Computed values

crystal & symmetry & functional & remark & result \\
\hline
Tb2CTe & P63/mmc & DFT (r2SCAN) & without scattering by electrons; metallic, and in good metals electrons carry most of the heat; the lattice part leaves out scattering by electrons, so may be too high & lattice thermal conductivity along the a axis at 300 K from the Boltzmann transport equation with r2SCAN 5.70 W m-1 K-1; lattice contribution to the thermal conductivity along b at 300 K (Boltzmann transport, r2SCAN meta-GGA) 5.70 W m-1 K-1; lattice thermal conductivity κ_L in the c direction at 300 K from the phonon BTE with the r2SCAN functional 5.42 W m-1 K-1; r2SCAN-BTE orientationally averaged lattice thermal conductivity at 300 K in the isotopically pure limit 5.74 W m-1 K-1; highest principal lattice thermal conductivity (LTC) at 300 K from an r2SCAN phonon BTE calculation 5.70 W m-1 K-1 \\
B4 magnesium selenide & - & r2SCAN+rVV10 & - & lattice thermal conductivity along the a axis at 300 K from the Boltzmann transport equation with r2SCAN 21.99 W m-1 K-1; lattice contribution to the thermal conductivity along b at 300 K (Boltzmann transport, r2SCAN meta-GGA) 21.99 W m-1 K-1; lattice thermal conductivity κ_L in the c direction at 300 K from the phonon BTE with the r2SCAN functional 25.99 W m-1 K-1; phonon mean free path at 50% cumulative lattice thermal conductivity at 300 K (BTE, r2SCAN) 80.0 nm; r2SCAN-BTE orientationally averaged lattice thermal conductivity at 300 K in the isotopically pure limit 25.52 W m-1 K-1; four-phonon contribution to the total scattering rate of heat-carrying phonons at 300 K (BTE, r2SCAN) 19.5 % \\